At the r2SCAN meta-GGA level, BaAl2ZrO6 in I-42m shows an E_f of -3.23 eV per atom.